Computed values

Compound	Case	Theory	Remark	Isotropic component of the phosphorus-31 hyperfine tensor [MHz]	³¹P dipolar HFC A$_{dip}$ (A∥ = A$_{iso}$ + 2A_dip) [MHz]
m-hafnia	P-on-Hf substitution, charge 0, spin 1/2, about C1 symmetry, nucleus: P with 3 O at 1.57 to 1.59 Å, part of the defect and with the most spin	DD-PBE0 on HSE06 geometries	this charge is never the stable one; the isotropic part lacks core polarization	3370	189